DFT results

* LuAu2 (I4/mmm): LDA atomic volume 18.8 A^3/atom
* ReMo3S8 (Imm2), -1% (010) biaxial strain: PBE+D3(BJ) atomic volume 16.9 A^3/atom